Calculated properties

According to rVV10, a 2D sheet of monoclinic Mg₂NiBr₆ [C2/m] (2-layer slab) has a conduction-band effective mass of 1.99 m_0.
At the vdW-DF2 level, oxygen-site sulfur (next to 1 Hf and 1 Zr) in trigonal Ba₃Hf₂ZrO₉ [P3̄m1] (sublattice concentration 1/18) (remark: doubtful: it includes the strain energy of another functional's geometry) shows a substitution energy of 3.86 eV.
At the WC level, the (001) face of rock-salt potassium bromide (13.1 Å slab) shows an ionization potential of 6.01 eV. Experimentally, KBr (Fm-3m) has an ionisation energy of 8.37 eV (photoelectric threshold).
According to SCAN+rVV10, the (100) face of orthorhombic SrCaZnP₂ [Cmc2₁] (8.2 Å slab) (remark: doubtful: it includes the strain energy of another functional's geometry) has a surface energy σ of 1.17 J m⁻².
At the r2SCAN level, tin-site gallium in cubic WSnO₄ [P2₁3] (sublattice concentration 1/4) shows a substitution energy of 0.93 eV.
According to r2SCAN, the (112̄0) face of hexagonal LaPdAs [P6₃/mmc] (6.5 Å slab) has a surface energy σ of 1.26 J m⁻².
According to MACE-MPA-0 (machine-learned potential), hexagonal Y₃PtIn₃Sn₂ [P6̄2m] (remark: without LO-TO splitting) has a highest optical phonon frequency at Γ of 155 cm⁻¹.
At the rVV10 level, neutral selenium on the hafnium site in trigonal HfPtSe₂Te₂ [P3̄m1] (supercell size: 24 atoms) (remark: doubtful) shows an electronic DOS in a window of about ±0.4 eV centered on the Fermi energy of 0.264 states/eV per atom.
At the HSE06 level, orthorhombic MgGaNO [Pca2₁] shows a calculated direct band gap of 3.437 eV.
At the MACE-MPA-0 (machine-learned potential) level, trigonal Zn₄Ge₄Te₃Se [P3m1] shows an elastic constant C44 of 21.23 GPa, an ω_max(Γ) of the simulation cell of 155.9 cm⁻¹, a Poisson's ratio (Hill) of 0.293, a longitudinal sound velocity vl (polycrystalline) of 3.052 km/s, a speed of sound (shear waves, polycrystal) of 1.651 km/s and a Debye temperature (elastic) of 192.8 K.
According to r2SCAN, selenium-site tellurium in rhombohedral AgCu₈Se₆ [R3̄] (sublattice concentration 1/12) (remark: doubtful: the cells may differ in a second way, such as a distortion that only some of them made, so their differences needn't come from the stated change) has a substitution energy of 0.11 eV.
At the r2SCAN level, the (010) surface of In2PAs [Cm] (8.5 Å film) shows a calculated direct band gap of 1.383 eV.
According to HSE06, a neutral nickel self-interstitial in trigonal Pt₂Ni₂Cu₂Al₉ [P3m1] (supercell size: 45 atoms) has an electronic DOS in a window of about ±0.4 eV centered on the Fermi energy of 0.165 states/eV per atom.
At the r²SCAN+D3(BJ) level, orthorhombic ZrNb₂MoS₈ [Pmm2] shows a spin polarization near the Fermi level of 21.20 %, a G_Hill of 26.50 GPa, a VRH Young's modulus of 67.69 GPa, a highest spin moment of any atom of 0.436 μB and a Poisson's ratio (Hill) of 0.277.
At the r²SCAN+D3(BJ)-ATM level, the (100) face of tetragonal ordered In₀.₅Ga₀.₅As [P4̄m2] (18.7 Å slab) shows a conduction band minimum below the vacuum level of 4.17 eV.
According to r2SCAN, nickel-site iron in double perovskite strontium nickel tungstate [I4/m] (sublattice concentration 1/4) has a unit-cell parameter a of 5.571 angstrom, a c-axis lattice parameter of 7.892 angstrom, a ⟨dNN⟩ (dopant site, 6-fold coordination) of 2.024 angstrom and a volume change per atom of -0.234 %.
According to PBEsol, the (100) surface of In4GaP5 [I-4] (18.3 Å film) has a calculated direct band gap of 1.003 eV. As measured, bulk Ga0.2In0.8P (alloy, F-43m) has a band gap of 1.54 eV (single crystal, 300 K, direct, absorption).
At the SOGGA level, the (100) face of tetragonal Y₄SiAs₂Se [I4̄m2] (14.3 Å slab) shows an electronic DOS in a window of about ±0.2 eV centered on the Fermi energy of 0.174 states/eV per atom.
At the PBEsol level, cubic Co₄InO₈ [F4̄3m] shows a frequency of the lowest Γ-point optical mode (negative values denote imaginary frequencies) of 155.8 cm⁻¹.
At the MACE-MPA-0 (machine-learned potential) level, nitrogen-site oxygen in orthorhombic Zr₃SnN [Cmcm] (sublattice concentration 1/6) shows a substitution energy of -1.53 eV.
At the MACE-MPA-0 (machine-learned potential) level, orthorhombic InGaNSb [Pmn2₁] shows a G_Hill of 20.88 GPa, a VRH Young's modulus of 55.75 GPa, a Poisson's ratio (Hill) of 0.335, a longitudinal sound velocity vl (polycrystalline) of 3.719 km/s, a speed of sound (shear waves, polycrystal) of 1.851 km/s and a Debye temperature (elastic) of 221.3 K.
At the r²SCAN+SOC level, the (112̄0) face of hexagonal KZnSb [P6̄m2] (9.0 Å slab) shows a surface energy σ of 0.47 J m⁻².
According to HSE06, oxygen-site chlorine (site 3 of 3) in monoclinic Lu₂Ge₂O₇ (lutetium pyrogermanate) [C2/m] (sublattice concentration 1/21) has a calculated largest gap near EF of 2.551 eV, a calculated energy of the lowest unoccupied state relative to the highest occupied state of 1.802 eV, a total magnetic moment per cell of 1 μB and a highest spin moment of any atom of 0.149 μB.
According to MS-PBEl, monoclinic Nb₃SnS₈ [Cm] has a calculated bandgap energy of 0.00 eV.